Calculated properties

| Compound | Case | Method | Remark | lg θeq for molecular adsorption at 250 °C, with no reactions considered |
|---|---|---|---|---|
| a-SiO₂ with an OH site density of 4.1 sites/nm² | bis(hexafluoroacetylacetonato)copper adsorbed on a full inhibitor layer of (dimethylamino)trimethylsilane (bound by SiMe3(NMe2) + H* → SiC3H9* + C2H7N; 2.8 per nm²), 10 Pa gas pressure, 1.45 nm² cell | transition-state theory on rev-vdW-DF2//r2SCAN+rVV10 | not checked against measurements; crowded by its periodic images; one patch of a glass that a learned potential made; the slab has a lower form; with estimated vibrations | -8.9 |
| bare ruthenium(0001) | H2O adsorbed on a full inhibitor layer of isopropanol (bound by iPrOH → C3H7O* + ½ H2; 3.8 per nm²), 10 Pa gas pressure, 1.57 nm² cell | transition-state theory on optB88-vdW//r2SCAN+rVV10 | r2SCAN+rVV10 missed its lab check on layers' densities and losses; includes a rearrangement of the surface | -7.6 |
| bare tungsten(110) | tetrakis(dimethylamido)hafnium adsorbed on a full inhibitor layer of CF3C2H4SH (bound by CF3C2H4SH → C3H4SF3* + ½ H2; 6.1 per nm²), less one molecule per cell,, 10 Pa gas pressure, 1.48 nm² cell | transition-state theory on rev-vdW-DF2//r2SCAN+rVV10 | not checked against measurements; the reference layer relaxed to a lower form; with estimated vibrations | -11.4 |
| hydroxylated m-HfO₂(1̄11) (2.3 terminal OH/nm², 2.3 bridging OH/nm²) | HfCl4 adsorbed on a full inhibitor layer of (dimethylamino)trimethylsilane (bound by SiMe3(NMe2) + H* → SiC3H9* + C2H7N; 3.1 per nm²), 10 Pa gas pressure, 1.31 nm² cell | transition-state theory on rev-vdW-DF2//r2SCAN+rVV10 | not checked against measurements; with estimated vibrations | -10.7 |